Calculated properties

compound & symmetry & theory & result \\
\hline
α-CaAlF$_5$ & - & r²SCAN & electron density of states mass 0.58 m_e; effective density of conduction states at 300 K 1.1e+19 per cm³; distance to the next conduction band 1.58 eV; hole mass 9.0 m_e; hole density of states mass 8.7 m_e; effective density of valence states at 300 K 6.5e+20 per cm³ \\
thallium copper mercury chloride (Tl$_2$CuHgCl$_6$) & C2/m, #12 & r2SCAN+rVV10 & electron density of states mass 6.9 m_e; effective density of conduction states at 300 K 4.6e+20 per cm³; distance to the next conduction band of its spin 1.84 eV; hole mass 8.1 m_e; hole density of states mass 10 m_e; effective density of valence states at 300 K 8.3e+20 per cm³ \\
iron zirconium sulfide (FeZr$_2$S$_4$) & Cm, #8 & r²SCAN & electron density of states mass 2.7 m_e; effective density of conduction states at 300 K 1.1e+20 per cm³; distance to the next conduction band of its spin 0.03 eV; hole mass 1.1 m_e; hole density of states mass 1.7 m_e; effective density of valence states at 300 K 5.4e+19 per cm³ \\
lanthanum gold oxide (La$_3$AuO$_6$) & P2/m, #10 & r²SCAN & electron density of states mass 1.7 m_e; effective density of conduction states at 300 K 5.6e+19 per cm³; distance to the next conduction band 2.42 eV; hole mass 2.0 m_e; hole density of states mass 4.0 m_e; effective density of valence states at 300 K 2e+20 per cm³ \\